Computed values

At the r2SCAN+rVV10 level, the initially bare anatase TiO2(001) surface at an adsorbed HBr coverage of 3.1 nm⁻² (periodic surface cell, 1.28 nm² in area) (remark: a rebuilt layer, which a real surface needn't reach; from a provisional projection; the starting surface has a lower form) shows a ⟨ICOHP⟩ of H–O bonds, added H bound to 1 O of -9.03 eV and an average H–O ICOBI of added H atoms coordinated to 1 O of 0.71.